Computed values

formula  symmetry  system  functional  result
Mg$_4$Ag$_4$Ga$_4$Se$_{11}$I  No. 8  -  DFT (r2SCAN)  unit-cell parameter a 11.83 Å; length of lattice vector b 8.625 Å; c-axis lattice parameter 13.74 Å
SrMg$_{11}$Pt  No. 12  Ba-on-Sr substitution, on 1 of 4 sublattice sites  hybrid DFT (HSE06)  ΔE$_{sub}$ -0.01 eV